Formula  Space group  System  Theory  Remark  Gallium–vacancy separation for the 3 closest gallium atoms [angstrom]  Vacancy–Ga distance (4th nearest Ga atom) [angstrom]
wurtzite GaN  P6_3mc  V_N, defect charge of +1  HSE  a lower structure may have been missed; this charge state may not be the stable one  1.97  2.02